First-principles data

- amorphous form of InGaZnO<sub>4</sub>, In atom (bonded to 6 O at 2.09 to 2.35 Å), defect-free, quenched sample 8: LAK on r2SCAN geometries (remark: such values missed their lab check, which had only other elements; a learned potential made the glass) QCC C_Q for In-115 137 MHz